Simulation summary

SevenNet-l3i5 (machine-learned potential) run on Ag4SnSiS2Te4 (Cm), +3.6% uniaxial strain along [010], other dimensions held (remark: doubtful: it relaxed to a cell whose proportions differ from the given one's by over 8%) finished: strain energy per atom = 4.617 meV atom⁻¹, longitudinal stress in uniaxial tension (+) or compression (−) = 1.418 GPa